Calculated properties

compound & space group & case & theory & remark & result \\
\hline
Fe$_2$P$_2$U & I4/mmm & - & r²SCAN & doubtful & density of states N(E) averaged over approximately E$_F$ ± 0.4 eV 0.668 states/eV per atom; spin polarization near E$_F$ -42.35 %; highest spin magnetic moment among all atomic sites 2.144 μ_B \\
N$_9$Ta$_{16}$V$_2$ & C2/m & middle one of the dopant pairs & GGA-PBEsol & - & density of states N(E) averaged over approximately E$_F$ ± 0.4 eV 0.421 states/eV per atom; pair interaction energy E$_{int}$ (negative values indicate attraction) -0.006 eV \\
GaHf$_3$N$_2$ & P6$_3$/mmc & S$_{N}$, 1 out of 16 & HSE & - & density of states N(E) averaged over approximately E$_F$ ± 0.4 eV 0.256 states/eV per atom \\
beta1-trinickel silicide & - & Re$_{Si}$, 12.5% Re-doped & rev-vdW-DF2 & - & density of states N(E) averaged over approximately E$_F$ ± 0.4 eV 0.646 states/eV per atom \\
α-iron disilicide & - & - & PBEsol+SOC & - & density of states N(E) averaged over approximately E$_F$ ± 0.4 eV 0.407 states/eV per atom \\
Bi$_2$PdSn$_6$ & P31m & - & r2SCAN-L & - & density of states N(E) averaged over approximately E$_F$ ± 0.4 eV 0.446 states/eV per atom \\
discandium carbide & P$\bar{3}$m1 & vanadium incorporated on the Sc sublattice, 1 out of 18 & GGA-PBEsol & - & density of states N(E) averaged over approximately E$_F$ ± 0.4 eV 0.883 states/eV per atom \\
Pt5B2 & P-1 & neutral B interstitial, 28-atom cell & HSE & - & density of states N(E) averaged over approximately E$_F$ ± 0.4 eV 0.261 states/eV per atom \\
Mo$_2$S$_8$TaTi & P$\bar{6}$m2 & - & r2SCAN+rVV10 & - & density of states N(E) averaged over approximately E$_F$ ± 0.4 eV 0.293 states/eV per atom \\
CoNi$_3$Zr$_4$ & Pmm2 & W$_{Zr}$ (next to 4 Co and 3 Ni), 1 out of 16 & HSE & - & density of states N(E) averaged over approximately E$_F$ ± 0.4 eV 0.499 states/eV per atom \\
La$_4$Pt & I4/m & Zn$_{Pt}$, 1 out of 5 & HSE03 & - & density of states N(E) averaged over approximately E$_F$ ± 0.4 eV 1.138 states/eV per atom \\
Ga$_2$NP & Cm & neutral Li$_{i}$, 24 atoms per supercell & GGA-PBEsol & - & density of states N(E) averaged over approximately E$_F$ ± 0.4 eV 0.137 states/eV per atom \\